Calculated properties

formula, space group, functional, vibrational Helmholtz free energy at 50 K [meV atom⁻¹], vibrational Helmholtz free energy at 100 K [meV atom⁻¹], vibrational Helmholtz free energy at 200 K [meV atom⁻¹], vibrational Helmholtz free energy at 298 K [meV atom⁻¹], vibrational Helmholtz free energy at 600 K [meV atom⁻¹], vibrational Helmholtz free energy at 1000 K [meV atom⁻¹]
Nowotny–Juza lithium zinc phosphide, -, r2SCAN meta-GGA, 47, 46, 34, 13, -91, -287
Mo₃Ni₂O₈, No. 186, r2SCAN+U, 74, 73, 66, 53, -23, -177
CaO₄Ru, No. 141, r2SCAN meta-GGA, 61, 59, 46, 25, -77, -268
RhSi, P21/c, r2SCAN meta-GGA, 46, 44, 33, 12, -93, -289
GaGe₂NaO₆ clinopyroxene, -, r2SCAN meta-GGA, 72, 71, 62, 47, -36, -201
InK₂NaP₂, No. 72, r2SCAN+rVV10, 28, 24, 3, -29, -171, -418
rubidium disulfide, No. 71, r2SCAN+rVV10, 23, 16, -13, -52, -217, -494
BaSrSi, Pnma, r2SCAN meta-GGA, 20, 12, -17, -57, -225, -508